Computed values

formula & space group & case & method & result \\
\hline
Hf5C4N & C2/m & Mo substituting for Hf (site 1 of 3), 1 in 15 & r²SCAN+D3(BJ) & density of states within about 0.4 eV of the Fermi level 0.183 states/eV per atom \\
Cu$_4$CrSe$_4$ (copper chromium selenide) & No. 121 & W$_{\mathrm{Cr}}$, 1-in-4 replacement & DFT (r2SCAN) & density of states within about 0.4 eV of the Fermi level 0.350 states/eV per atom; spin polarisation near the Fermi level 83.10 %; net spin moment of the cell 8 μB; largest spin moment on one atom 3.214 μB \\